[RPBE//rev-vdW-DF2] dissociation of adsorbed SiF2 into SiF* and F* on Si-terminated Mo5Si3(110) (remark: not checked against measurements): ΔEr (each adsorbed species calculated separately) = 0.50 eV
[PBEsol on rescaled r2SCAN geometries] MoP in P-6m2, free-standing 3.98 nm thick (0001) film, 25 atomic layers, both faces Mo-terminated (remark: not checked against measurements): formation energy per atom relative to the bulk compound at 0 K (chemical potential of excess atoms taken from molybdenum metal) = 0.156 eV atom⁻¹, 0 K surface excess energy per nominal area with a metallic Mo reservoir for off-stoichiometric atoms = 3.49 J/m^2
[ωB97M-V//r2SCAN+rVV10] NH adsorbed on α-cristobalite SiO2(101) with 2.4 OSiMe3 and 2.4 OH per nm², coverage 0.61 per nm², reacted: CH4N (with CH3 from the surface, on Si) (remark: not checked against measurements; one of several forms of this termination; other products may be lower): ΔE_ads, reactive, from the gas phase (exothermic < 0) = -4.49 eV
[PBEsol on HSE06 geometries] 4H-silicon carbide, complex of a P-on-Si substitution and a Si vacancy defect, 4H polytype, charge -1, spin 1, on the hexagonal site of Si and the quasi-cubic site of Si, about Cs symmetry, nucleus: Si with 4 C at 1.82 to 1.90 Å, 1.82 Å from the atom with the most spin, mean of 2 alike (remark: the isotropic part lacks core polarization): A_iso(²⁹Si) = 10.7 MHz, anisotropic HF interaction constant b for ²⁹Si (defined by A∥ = a + 2b) = 0.05 MHz
[HSE] beta-Ga2O3 in C2/m, Cr on Ga's site, charge +2, spin 1/2, on the Ga site with 4 O at a mean 1.84 Å, about Cs symmetry, nucleus: Cr with 4 O at 1.67 to 1.71 Å, part of the defect and with the most spin: integrated spin magnetization in the atom's Voronoi volume = 0.998 electrons, PAW-sphere s spin population of the atom = 0.021 electrons, local p-channel spin population (PAW-sphere projection) = 0.005 electrons, Nd↑ − Nd↓ in the atom's PAW sphere = 0.987 electrons
[r2SCAN + transition-state theory with r2SCAN vibrations] pentatungsten trisilicide in I4/mcm, tetragonal, 0.2 at% W above stoichiometry (remark: this method missed its lab check on diffusion in compounds; leaves out a mechanism that could be faster; a lower path may exist): activation energy for net-transport (non-tracer) diffusion of Si along the c axis at 300 °C = 1.68 eV, base-10 logarithm of the net-transport diffusion coefficient of silicon along [001], as distinct from its tracer value, in cm²/s at 100 °C = -26.7, base-10 logarithm of the net-transport diffusion coefficient of silicon along [001], as distinct from its tracer value, in cm²/s at 300 °C = -18.8, base-10 logarithm of the net-transport diffusion coefficient of silicon along [001], as distinct from its tracer value, in cm²/s at 400 °C = -16.6, c-axis diffusion prefactor D0 for net mass transport of Si (non-tracer) = 9e-05 cm²/s, activation volume of the non-tracer, net-transport diffusivity of Si in the [001] direction = 0.58 atomic volumes
[ωB97M-V/SMD//B3LYP-D4 with 12 explicit outer waters plus a DLPNO-CCSD(T) correction found without them] replacement of H2O in [ZrCl4(H2O)2] by Cl⁻ to form [ZrCl5(H2O)]⁻ in aqueous solution (remark: the same calculation in ωB97M-V/SMD missed its lab check; the method's mean absolute error on like measurements is 2.3 log units): decadic logarithm of the complexation constant at 25 °C = 0.5
[PBEsol (partly with r2SCAN force constants) + T-matrix and Boltzmann transport] wurtzite ZnO in P63mc, Sb on Zn's site, charge +3, no free-carrier scattering, averaged over directions (remark: the same calculation in r2SCAN missed its lab check on dopants that give free carriers; the defect's scattering is probably a little low; the change in the bonds probably reaches beyond the atoms calculated): defect concentration at which κ_latt(300 K) is 10% below its defect-free value = 5.8e+18 per cm³, defect concentration at which κ_latt(300 K) is 50% below its defect-free value = 9.4e+19 per cm³
[rev-vdW-DF2] adsorbed CICO on Ru(0001) (remark: some starts fell apart, so it may be short-lived): shortest O–Ru bond length between adsorbate and surface = 2.26 Å, d_O–C of the adsorbed species = 1.28 Å, intramolecular C–C bond length of the adsorbed species = 1.22 Å, d_C–I of the adsorbed species = 1.98 Å
[r2SCAN+rVV10] otherwise clean Si(001)-2×1 with an in-plane strain of +1.5%, reaction SiH2Cl* → SiH2* + Cl* (decomposition of an adsorbed fragment; the group's Cl moves to a surface Si atom that is three or more bonds from its site, and its Si atom bonds to a surface Si atom that is two bonds from its site) at the two atoms of one dimer (Si-SiH2Cl and Si-Cl), surface cell area 2.44 nm² (remark: a bare dimer is flat rather than buckled in some state; on this stretched face a flat dimer may be lower; the path was followed in a higher electronic state): bond distance of the new Cl-Si bond in the product state = 2.08 Å, r(Si-Si), bond formed, in the product geometry = 2.41 Å
[vdW-DF2] Ta(110) with adsorbed CO and no other surface species or termination layer, adsorbed without dissociation, 0.81/nm² (remark: the same calculation in r2SCAN+rVV10 missed its lab check): ΔE_ads (negative means binding) = -2.09 eV
[r2SCAN+rVV10//rev-vdW-DF2] surface reaction SiCl3_ads → SiCl2_ads + Cl_ads on single-crystal Ir(111) (remark: the same calculation in rev-vdW-DF2 missed its lab check): forward activation barrier from the adsorbed reactant = 0.32 eV